Simulation summary

a (11-20)-oriented Mg2ScPd2 surface (space group P-3m1, No. 164) (9.0 Å film) was studied in rev-vdW-DF2, where its density of electronic states g(E) within roughly 0.2 eV on either side of the Fermi level equals 0.581 states/eV per atom.

The (110) surface of Hf2RhZn (space group P4/mmm) (9.3 Å film) was studied in DFT-PBEsol, where its density of electronic states g(E) within roughly 0.2 eV on either side of the Fermi level equals 0.799 states/eV per atom.

a (100)-oriented CaRh2Ge2 surface (space group I4/mmm, No. 139) (8.2 Å film) was studied in r²SCAN+rVV10, where its density of electronic states g(E) within roughly 0.2 eV on either side of the Fermi level equals 0.386 states/eV per atom.

Within DFT-PBEsol, a (100)-oriented WSi2C3 surface (space group Imm2, No. 44) (4.6 Å film) is found to have a density of electronic states g(E) within roughly 0.2 eV on either side of the Fermi level of 0.235 states/eV per atom.

Within vdW-DF3-opt1, Pd3Au4Cu (space group C2/m) is found to have a density of electronic states g(E) within roughly 0.2 eV on either side of the Fermi level of 0.411 states/eV per atom.

The (010) surface of W3B (space group Cmcm) (4.6 Å film) was studied in DFT (r2SCAN), where its density of electronic states g(E) within roughly 0.2 eV on either side of the Fermi level equals 0.829 states/eV per atom.

A (101) film of Y4ZnAl (about 10 Å thick) was studied in vdW-DF-cx, where its density of electronic states g(E) within roughly 0.2 eV on either side of the Fermi level equals 1.275 states/eV per atom.

Within DFT (r2SCAN), Cr4AuGeC2 (space group P-6m2, No. 187) is found to have a density of electronic states g(E) within roughly 0.2 eV on either side of the Fermi level of 0.864 states/eV per atom.